Simulation summary

With AM05, we obtain for H4PdRb2(100) in #136 (d_slab = 11.6 Å) (remark: doubtful: it includes the strain energy of another functional's geometry) a surface energy of 0.18 J/m2. With HSEsol, we obtain for IrRhSiZn(110) in #216 (d_slab = 4.2 Å) (remark: doubtful: it includes the strain energy of another functional's geometry) a surface energy of 1.89 J/m2.